compound  case  method  length of the newly formed H-Ge bond in the product [Å]  length of the newly formed Sb-Ge bond in the product [Å]
otherwise clean Ge(001)-2×1  reaction SbH2* → SbH* + H* (decomposition of an adsorbed fragment; the group's H moves to a surface Ge atom that is two bonds from its site, and its Sb atom bonds to a surface Ge atom that is two bonds from its site) at the two atoms of one dimer (Ge-SbH2 and Ge-H), 2.56 nm² cell  r2SCAN+rVV10  1.55  2.77